Calculated properties

PBE bands matched to HSE06, with golden-rule ionisation and PBE phonon scattering in an energy-diffusion equation run on 1.4 µm of InP, doped to 1.5e16 cm⁻³ finished: electric field at αp = 10⁴ cm⁻¹ = 0.392 MV/cm